| Crystal | Case | Theory | Remark | ω_max(Γ) [cm^-1] |
|---|---|---|---|---|
| TaTe2 | two-dimensional crystal | DFT (PBEsol) | without LO-TO splitting | 229 |